{"formula": "an O vacancy in a stack of amorphous HfO2 between TiN(001) electrodes", "case": "5.5 Å from the electrode's outer plane at interface 2, in the amorphous HfO2, at a site bonded to 3 Hf, 8.6×10¹³ per cm²", "xc": "r2SCAN meta-GGA", "remark": "one site in one model; includes another atom's leaving its site", "charge state q(EF = EF,electrode) [e]": 2, "Bader electron transfer from the defect to the electrode": 0.87, "shortest distance across the vacancy, Hf-Hf [Å]": 3.61}